Computed values

rVV10 run on WTe2 [P-6m2], 2D sheet, 2 layers finished: direction-averaged hole mass mh (harmonic mean) = 0.421 mₑ